First-principles data

## tin(II) oxide in Cmce, orthorhombic
r²SCAN+rVV10 results
CBM effective mass: 0.30 m₀

## GaAlBN3 in P3m1, at 6 GPa
GGA-PBE results
CBM effective mass: 0.39 m₀